{"compound": "TiO2:In,Cl (rutile, 1 In_Ti + 1 Cl_O in 16 f.u.)", "system": "energetically most favorable arrangement found, stress-free monoclinic cell (Cm), referred to ideal rutile axes with a ≤ b", "method": "DFT-LDA", "remark": "the same calculation in r2SCAN+rVV10 missed its lab check; the rutile cell can't hold a distortion that may lower it; the cell is polar, so this may be a frozen ferroelectric's response; undoped rutile TiO2 comes out much too soft", "ω_soft (E ∥ a) [cm⁻¹]": 145, "soft-mode frequency along the b axis [cm⁻¹]": 101, "soft TO mode frequency for E ∥ c [cm⁻¹]": 49, "soft-mode fraction of the ionic dielectric tensor component ε_ion,aa": 0.11, "soft-mode dielectric strength normalised to the sum over all polar phonons (E ∥ b)": 0.14, "proportion of the ionic dielectric response along c arising from the soft phonon": 0.66}